Computed values

alpha-CaF2, Zr replacing Ca (ZrCa), sublattice concentration 1/8
functional: r²SCAN
total spin moment ms of the cell: 2 μB

FeC6N6H8O2 (C2/m), S replacing O (SO), sublattice concentration 1/4
functional: r²SCAN+rVV10
total spin moment ms of the cell: 8 μB
maximum atom-resolved spin moment: 3.687 μB

Rh2MnS4 (I41/amd), Cu replacing Mn (CuMn), sublattice concentration 1/4
functional: GGA-PBEsol
total spin moment ms of the cell: 4 μB
maximum atom-resolved spin moment: 3.537 μB

ilmenite TiNiO3 (R-3), Fe replacing Ti (FeTi), sublattice concentration 1/8
functional: r²SCAN
remark: not the ground state; doubtful
total spin moment ms of the cell: 20 μB
maximum atom-resolved spin moment: 3.629 μB

ordered AlAs0.8Sb0.2 (Cm), neutral vacancy on the Sb sublattice (VSb), 50-atom simulation cell
functional: GGA-PBEsol
total spin moment ms of the cell: 0.998 μB
maximum atom-resolved spin moment: 0.087 μB

In2Si2O7 (C2/m), Nb substituting for Si, 25% Nb
functional: GGA-PBEsol
remark: doubtful
total spin moment ms of the cell: 0.361 μB

VNbO5 (Pnma), Sc replacing Nb (Sc_{Nb}), sublattice concentration 1/4
functional: r²SCAN+rVV10
total spin moment ms of the cell: 1.999 μB
maximum atom-resolved spin moment: 0.480 μB

Ba5Ta4O15 (P-3m1), Hf substituting for Ta (3-fold site), 1 in 4
functional: GGA-PBEsol
total spin moment ms of the cell: 1 μB
maximum atom-resolved spin moment: 0.279 μB

InTlNa2S4 (P2/m), neutral vacancy on the Tl sublattice (VTl), 32-atom simulation cell
functional: N12
total spin moment ms of the cell: 3 μB
maximum atom-resolved spin moment: 0.250 μB

In5Ga3Te2Se6 (P3m1), neutral In-on-Se antisite (site 5 of 6), 48-atom cell
functional: rVV10
remark: doubtful: the moment doesn't fit the electron count, so bands are partly filled on this k-mesh
total spin moment ms of the cell: 0.750 μB
maximum atom-resolved spin moment: 0.086 μB

SrCsCO3F (Amm2), La replacing Sr (LaSr), sublattice concentration 1/4
functional: WC
remark: doubtful: the moment doesn't fit the electron count, so bands are partly filled on this k-mesh
total spin moment ms of the cell: 0.628 μB
maximum atom-resolved spin moment: 0.291 μB

CaSrSi (P31m), Ga replacing Si (GaSi) (next to 6 Ca and 3 Sr), sublattice concentration 1/9
functional: r²SCAN
remark: doubtful: the moment doesn't fit the electron count, so bands are partly filled on this k-mesh
total spin moment ms of the cell: 0.750 μB
maximum atom-resolved spin moment: 0.061 μB